Relaxed structures from a DFT study of the etch step *OH + *OH → *O + H2O(g) (H2O forming from OH and a neighbouring OH; once the site has reacted with 2 HBr) on bare anatase TiO2(001)

They can include metastable forms and reference structures, such as a clean host or a free molecule. Learned potentials proposed many of the starting structures, and made any amorphous part.

A slab (Br2O71Ti36), relaxed in r2SCAN+rVV10 with the first 54 atoms held:
109
Lattice="11.3252 0 0 0 11.3252 0 0 0 22.5" pbc="T T F"
O 3.769 2.027 6
O 7.544 2.027 6
O 11.319 2.027 6
O 3.769 5.802 6
O 7.544 5.802 6
O 11.319 5.802 6
O 3.769 9.577 6
O 7.544 9.577 6
O 11.319 9.577 6
Ti 3.769 3.681 6.552
Ti 7.544 3.681 6.552
Ti 11.319 3.681 6.552
Ti 3.769 7.456 6.552
Ti 7.544 7.456 6.552
Ti 11.319 7.456 6.552
Ti 3.769 11.231 6.552
Ti 7.544 11.231 6.552
Ti 11.319 11.231 6.552
O 1.882 0.134 6.915
O 5.657 0.134 6.915
O 9.432 0.134 6.915
O 1.882 3.909 6.915
O 5.657 3.909 6.915
O 9.432 3.909 6.915
O 1.882 7.684 6.915
O 5.657 7.684 6.915
O 9.432 7.684 6.915
O 3.769 3.637 8.476
O 7.544 3.637 8.476
O 11.319 3.637 8.476
O 3.769 7.412 8.476
O 7.544 7.412 8.476
O 11.319 7.412 8.476
O 3.769 11.187 8.476
O 7.544 11.187 8.476
O 11.319 11.187 8.476
Ti 1.881 3.761 8.87
Ti 5.657 3.761 8.87
Ti 9.432 3.761 8.87
Ti 1.881 7.536 8.87
Ti 5.657 7.536 8.87
Ti 9.432 7.536 8.87
Ti 1.881 11.311 8.87
Ti 5.657 11.311 8.87
Ti 9.432 11.311 8.87
O 1.881 1.839 9.29
O 5.657 1.839 9.29
O 9.432 1.839 9.29
O 1.881 5.614 9.29
O 5.657 5.614 9.29
O 9.432 5.614 9.29
O 1.881 9.389 9.29
O 5.657 9.389 9.29
O 9.432 9.389 9.29
O 1.859 3.732 10.848
O 9.461 3.731 10.848
O 5.66 3.728 10.855
O 1.9 7.504 10.864
O 5.661 7.503 10.862
O 9.419 7.504 10.864
O 1.906 11.28 10.861
O 5.66 11.275 10.865
O 9.414 11.28 10.861
Ti 1.897 1.86 11.255
Ti 5.66 1.874 11.278
Ti 9.423 1.861 11.255
Ti 1.897 5.635 11.255
Ti 9.422 5.637 11.256
Ti 5.66 5.654 11.273
Ti 1.832 9.413 11.294
Ti 5.66 9.427 11.3
Ti 9.488 9.415 11.294
O 11.322 1.761 11.619
O 11.322 5.655 11.629
O 3.77 1.772 11.665
O 7.55 1.771 11.665
O 3.773 5.527 11.668
O 7.547 5.527 11.668
O 3.768 9.306 11.701
O 7.551 9.306 11.701
O 11.322 9.382 11.653
O 1.86 2.047 13.215
O 5.66 1.988 13.229
O 9.459 2.047 13.215
O 1.867 5.633 13.226
O 9.452 5.633 13.227
O 5.66 5.753 13.231
O 1.85 9.507 13.265
O 5.66 9.523 13.274
O 9.469 9.507 13.266
Ti 11.322 1.73 13.526
Ti 11.322 5.879 13.528
Ti 3.769 1.79 13.594
Ti 7.551 1.79 13.594
Ti 3.776 5.529 13.597
Ti 7.544 5.529 13.597
Ti 3.756 9.289 13.599
Ti 7.562 9.289 13.6
Ti 11.322 9.47 13.816
O 11.322 7.545 13.937
O 11.322 0.082 13.978
O 3.742 0.135 14.115
O 7.577 0.135 14.116
O 3.746 7.612 14.107
O 7.573 7.612 14.107
O 3.793 3.875 14.155
O 7.527 3.875 14.155
Br 11.323 3.827 15.181
Br 11.321 9.445 16.241

A slab (Br2O71Ti36), relaxed in r2SCAN+rVV10 with the first 54 atoms held:
109
Lattice="11.3252 0 0 0 11.3252 0 0 0 22.5" pbc="T T F"
O 3.769 2.027 6
O 7.544 2.027 6
O 11.319 2.027 6
O 3.769 5.802 6
O 7.544 5.802 6
O 11.319 5.802 6
O 3.769 9.577 6
O 7.544 9.577 6
O 11.319 9.577 6
Ti 3.769 3.681 6.552
Ti 7.544 3.681 6.552
Ti 11.319 3.681 6.552
Ti 3.769 7.456 6.552
Ti 7.544 7.456 6.552
Ti 11.319 7.456 6.552
Ti 3.769 11.231 6.552
Ti 7.544 11.231 6.552
Ti 11.319 11.231 6.552
O 1.882 0.134 6.915
O 5.657 0.134 6.915
O 9.432 0.134 6.915
O 1.882 3.909 6.915
O 5.657 3.909 6.915
O 9.432 3.909 6.915
O 1.882 7.684 6.915
O 5.657 7.684 6.915
O 9.432 7.684 6.915
O 3.769 3.637 8.476
O 7.544 3.637 8.476
O 11.319 3.637 8.476
O 3.769 7.412 8.476
O 7.544 7.412 8.476
O 11.319 7.412 8.476
O 3.769 11.187 8.476
O 7.544 11.187 8.476
O 11.319 11.187 8.476
Ti 1.882 3.761 8.87
Ti 5.657 3.761 8.87
Ti 9.432 3.761 8.87
Ti 1.882 7.536 8.87
Ti 5.657 7.536 8.87
Ti 9.432 7.536 8.87
Ti 1.882 11.311 8.87
Ti 5.657 11.311 8.87
Ti 9.432 11.311 8.87
O 1.882 1.839 9.29
O 5.657 1.839 9.29
O 9.432 1.839 9.29
O 1.882 5.614 9.29
O 5.657 5.614 9.29
O 9.432 5.614 9.29
O 1.882 9.389 9.29
O 5.657 9.389 9.29
O 9.432 9.389 9.29
O 1.857 11.282 10.848
O 9.459 11.281 10.848
O 1.898 3.729 10.864
O 5.659 3.728 10.862
O 9.417 3.728 10.864
O 1.904 7.505 10.861
O 5.658 7.5 10.865
O 9.412 7.504 10.861
O 5.657 11.277 10.856
Ti 1.895 1.86 11.256
Ti 5.658 1.878 11.274
Ti 9.421 1.861 11.255
Ti 1.83 5.638 11.294
Ti 9.486 5.639 11.294
Ti 5.658 5.652 11.301
Ti 1.895 9.41 11.256
Ti 5.658 9.424 11.279
Ti 9.421 9.411 11.256
O 11.32 1.88 11.629
O 11.32 9.311 11.619
O 3.771 1.751 11.668
O 7.545 1.751 11.668
O 3.766 5.531 11.702
O 7.55 5.53 11.702
O 11.321 5.606 11.653
O 3.767 9.321 11.665
O 7.548 9.322 11.665
O 1.865 1.857 13.227
O 9.45 1.857 13.227
O 5.658 1.977 13.231
O 5.658 9.538 13.23
O 1.858 9.597 13.215
O 9.457 9.597 13.215
O 1.849 5.732 13.266
O 5.658 5.748 13.275
O 9.468 5.732 13.267
Ti 11.32 2.104 13.528
Ti 11.32 9.28 13.526
Ti 3.774 1.753 13.597
Ti 7.542 1.753 13.597
Ti 3.755 5.514 13.6
Ti 7.561 5.514 13.6
Ti 3.767 9.34 13.595
Ti 7.549 9.34 13.595
Ti 11.321 5.695 13.816
O 11.32 3.77 13.936
O 11.32 7.632 13.979
O 3.744 3.837 14.108
O 7.573 3.836 14.108
O 3.74 7.686 14.116
O 7.575 7.685 14.116
O 3.791 0.099 14.155
O 7.524 0.099 14.156
Br 11.32 0.052 15.182
Br 11.322 5.67 16.241

A slab (Br2O71Ti36), relaxed in r2SCAN+rVV10 with the first 54 atoms held:
109
Lattice="11.3252 0 0 0 11.3252 0 0 0 22.5" pbc="T T F"
O 3.769 2.027 6
O 7.544 2.027 6
O 11.319 2.027 6
O 3.769 5.802 6
O 7.544 5.802 6
O 11.319 5.802 6
O 3.769 9.577 6
O 7.544 9.577 6
O 11.319 9.577 6
Ti 3.769 3.681 6.552
Ti 7.544 3.681 6.552
Ti 11.319 3.681 6.552
Ti 3.769 7.456 6.552
Ti 7.544 7.456 6.552
Ti 11.319 7.456 6.552
Ti 3.769 11.231 6.552
Ti 7.544 11.231 6.552
Ti 11.319 11.231 6.552
O 1.882 0.134 6.915
O 5.657 0.134 6.915
O 9.432 0.134 6.915
O 1.882 3.909 6.915
O 5.657 3.909 6.915
O 9.432 3.909 6.915
O 1.882 7.684 6.915
O 5.657 7.684 6.915
O 9.432 7.684 6.915
O 3.769 3.637 8.476
O 7.544 3.637 8.476
O 11.319 3.637 8.476
O 3.769 7.412 8.476
O 7.544 7.412 8.476
O 11.319 7.412 8.476
O 3.769 11.187 8.476
O 7.544 11.187 8.476
O 11.319 11.187 8.476
Ti 1.881 3.761 8.87
Ti 5.657 3.761 8.87
Ti 9.432 3.761 8.87
Ti 1.881 7.536 8.87
Ti 5.657 7.536 8.87
Ti 9.432 7.536 8.87
Ti 1.881 11.311 8.87
Ti 5.657 11.311 8.87
Ti 9.432 11.311 8.87
O 1.881 1.839 9.29
O 5.657 1.839 9.29
O 9.432 1.839 9.29
O 1.881 5.614 9.29
O 5.657 5.614 9.29
O 9.432 5.614 9.29
O 1.881 9.389 9.29
O 5.657 9.389 9.29
O 9.432 9.389 9.29
O 5.631 11.288 10.849
O 9.409 11.281 10.84
O 1.803 3.742 10.87
O 5.653 3.731 10.855
O 9.513 3.731 10.869
O 1.897 7.497 10.859
O 5.689 7.49 10.874
O 9.382 7.501 10.868
O 1.93 11.276 10.855
Ti 9.437 1.843 11.245
Ti 1.888 1.865 11.257
Ti 5.64 1.86 11.259
Ti 1.892 5.644 11.292
Ti 5.715 5.643 11.298
Ti 9.368 5.632 11.282
Ti 1.924 9.412 11.266
Ti 5.701 9.416 11.296
Ti 9.335 9.4 11.274
O 0.007 1.655 11.648
O 7.555 1.777 11.628
O -0.001 9.358 11.639
O 3.746 1.8 11.662
O 3.775 5.543 11.713
O 7.556 5.504 11.694
O 11.301 5.741 11.711
O 3.775 9.265 11.665
O 7.531 9.371 11.658
O 9.482 1.928 13.201
O 1.837 2 13.231
O 5.647 1.96 13.194
O 1.887 9.524 13.225
O 9.446 9.634 13.197
O 5.627 9.663 13.211
O 1.849 5.729 13.277
O 5.718 5.695 13.284
O 9.406 5.699 13.294
Ti 11.298 9.472 13.488
Ti 0.002 1.61 13.554
Ti 3.759 1.804 13.601
Ti 7.543 1.864 13.553
Ti 3.798 5.548 13.618
Ti 11.296 5.991 13.572
Ti 3.794 9.313 13.585
Ti 7.55 5.311 13.818
Ti 7.53 9.863 13.798
O 3.726 0.16 14.134
O 3.767 3.878 14.144
O 3.799 7.637 14.091
O 11.285 7.688 14.105
O 0.034 11.29 14.15
O 7.577 3.615 14.182
O 7.559 0.345 14.419
Br 11.29 3.817 15.081
O 7.544 8.849 15.053
Br 7.543 6.057 16.054

A slab (Br2O71Ti36), relaxed in r2SCAN+rVV10 with the first 54 atoms held:
109
Lattice="11.3252 0 0 0 11.3252 0 0 0 22.5" pbc="T T F"
O 3.769 2.027 6
O 7.544 2.027 6
O 11.319 2.027 6
O 3.769 5.802 6
O 7.544 5.802 6
O 11.319 5.802 6
O 3.769 9.577 6
O 7.544 9.577 6
O 11.319 9.577 6
Ti 3.769 3.681 6.552
Ti 7.544 3.681 6.552
Ti 11.319 3.681 6.552
Ti 3.769 7.456 6.552
Ti 7.544 7.456 6.552
Ti 11.319 7.456 6.552
Ti 3.769 11.231 6.552
Ti 7.544 11.231 6.552
Ti 11.319 11.231 6.552
O 1.882 0.134 6.915
O 5.657 0.134 6.915
O 9.432 0.134 6.915
O 1.882 3.909 6.915
O 5.657 3.909 6.915
O 9.432 3.909 6.915
O 1.882 7.684 6.915
O 5.657 7.684 6.915
O 9.432 7.684 6.915
O 3.769 3.637 8.476
O 7.544 3.637 8.476
O 11.319 3.637 8.476
O 3.769 7.412 8.476
O 7.544 7.412 8.476
O 11.319 7.412 8.476
O 3.769 11.187 8.476
O 7.544 11.187 8.476
O 11.319 11.187 8.476
Ti 1.881 3.761 8.87
Ti 5.657 3.761 8.87
Ti 9.432 3.761 8.87
Ti 1.881 7.536 8.87
Ti 5.657 7.536 8.87
Ti 9.432 7.536 8.87
Ti 1.881 11.311 8.87
Ti 5.657 11.311 8.87
Ti 9.432 11.311 8.87
O 1.881 1.839 9.29
O 5.657 1.839 9.29
O 9.432 1.839 9.29
O 1.881 5.614 9.29
O 5.657 5.614 9.29
O 9.432 5.614 9.29
O 1.881 9.389 9.29
O 5.657 9.389 9.29
O 9.432 9.389 9.29
O 1.874 11.279 10.836
O 5.705 11.286 10.844
O 1.821 3.729 10.878
O 5.636 3.727 10.864
O 9.516 3.738 10.872
O 1.912 7.51 10.863
O 5.65 7.499 10.869
O 9.405 7.498 10.857
O 9.389 11.277 10.853
Ti 1.925 9.407 11.246
Ti 9.391 9.411 11.25
Ti 1.884 1.852 11.259
Ti 5.66 1.87 11.272
Ti 9.426 1.866 11.262
Ti 1.958 5.634 11.302
Ti 5.589 5.649 11.317
Ti 9.42 5.641 11.293
Ti 5.655 9.424 11.267
O 3.757 1.725 11.649
O 3.779 9.392 11.621
O 11.307 9.36 11.626
O 11.311 1.667 11.658
O 7.563 1.801 11.666
O 7.546 5.523 11.71
O 3.759 5.573 11.68
O 0.005 5.754 11.707
O 7.544 9.284 11.655
O 1.833 1.88 13.224
O 5.665 1.907 13.214
O 9.472 1.95 13.234
O 9.431 9.501 13.215
O 1.856 9.586 13.183
O 5.683 9.605 13.204
O 1.879 5.657 13.297
O 5.625 5.67 13.283
O 9.462 5.708 13.281
Ti 11.323 9.448 13.491
Ti 11.314 1.579 13.562
Ti 3.768 1.733 13.58
Ti 7.55 1.762 13.6
Ti 7.519 5.499 13.614
Ti 0.019 5.976 13.568
Ti 7.531 9.304 13.587
Ti 3.779 9.437 13.588
Ti 3.77 5.407 13.888
O 3.745 3.661 14.013
O 3.753 7.818 14.038
O 7.587 0.107 14.139
O 7.557 3.825 14.13
O 7.528 7.642 14.102
O 0.022 7.678 14.119
O 3.754 0.108 14.237
O 11.283 11.252 14.164
Br 0.003 3.775 15.075
Br 3.828 5.731 16.274

A slab (Br2O71Ti36), relaxed in r2SCAN+rVV10 with the first 54 atoms held:
109
Lattice="11.3252 0 0 0 11.3252 0 0 0 22.5" pbc="T T F"
O 3.769 2.027 6
O 7.544 2.027 6
O 11.319 2.027 6
O 3.769 5.802 6
O 7.544 5.802 6
O 11.319 5.802 6
O 3.769 9.577 6
O 7.544 9.577 6
O 11.319 9.577 6
Ti 3.769 3.681 6.552
Ti 7.544 3.681 6.552
Ti 11.319 3.681 6.552
Ti 3.769 7.456 6.552
Ti 7.544 7.456 6.552
Ti 11.319 7.456 6.552
Ti 3.769 11.231 6.552
Ti 7.544 11.231 6.552
Ti 11.319 11.231 6.552
O 1.882 0.134 6.915
O 5.657 0.134 6.915
O 9.432 0.134 6.915
O 1.882 3.909 6.915
O 5.657 3.909 6.915
O 9.432 3.909 6.915
O 1.882 7.684 6.915
O 5.657 7.684 6.915
O 9.432 7.684 6.915
O 3.769 3.637 8.476
O 7.544 3.637 8.476
O 11.319 3.637 8.476
O 3.769 7.412 8.476
O 7.544 7.412 8.476
O 11.319 7.412 8.476
O 3.769 11.187 8.476
O 7.544 11.187 8.476
O 11.319 11.187 8.476
Ti 1.881 3.761 8.87
Ti 5.657 3.761 8.87
Ti 9.432 3.761 8.87
Ti 1.881 7.536 8.87
Ti 5.657 7.536 8.87
Ti 9.432 7.536 8.87
Ti 1.881 11.311 8.87
Ti 5.657 11.311 8.87
Ti 9.432 11.311 8.87
O 1.881 1.839 9.29
O 5.657 1.839 9.29
O 9.432 1.839 9.29
O 1.881 5.614 9.29
O 5.657 5.614 9.29
O 9.432 5.614 9.29
O 1.881 9.389 9.29
O 5.657 9.389 9.29
O 9.432 9.389 9.29
O 5.628 3.732 10.846
O 1.791 3.731 10.871
O 9.539 3.736 10.854
O 1.909 7.518 10.856
O 5.648 7.499 10.858
O 9.403 7.507 10.855
O 1.927 11.266 10.855
O 5.684 11.278 10.876
O 9.354 11.273 10.866
Ti 9.434 5.619 11.246
Ti 1.887 1.856 11.275
Ti 5.708 1.866 11.307
Ti 9.37 1.852 11.284
Ti 1.881 5.637 11.257
Ti 5.639 5.631 11.257
Ti 1.924 9.415 11.279
Ti 5.705 9.421 11.29
Ti 9.331 9.407 11.27
O 7.551 5.503 11.63
O -0.001 1.616 11.659
O 3.748 1.764 11.675
O 7.556 1.861 11.661
O 3.742 5.527 11.662
O 0.001 5.755 11.662
O 3.796 9.324 11.707
O 7.528 9.287 11.685
O 11.298 9.4 11.667
O 5.635 2.086 13.212
O 9.502 2.102 13.211
O 5.641 5.727 13.193
O 9.469 5.685 13.208
O 1.849 5.757 13.241
O 1.873 9.492 13.241
O 1.835 1.98 13.253
O 5.714 9.48 13.29
O 9.374 9.455 13.262
Ti 11.301 1.623 13.536
Ti 11.293 9.468 13.511
Ti 3.785 1.782 13.587
Ti 3.761 5.556 13.597
Ti 7.539 5.62 13.555
Ti 11.316 5.998 13.562
Ti 3.805 9.319 13.618
Ti 7.555 2.304 13.792
Ti 7.538 9.077 13.816
O 3.78 0.104 14.086
O 3.732 3.907 14.133
O 3.77 7.648 14.135
O 11.293 7.675 14.143
O 11.272 11.271 14.111
O 7.56 7.378 14.17
O 7.547 4.105 14.428
O 7.576 1.261 15.022
Br 0.022 3.896 15.088
Br 7.564 9.807 16.06
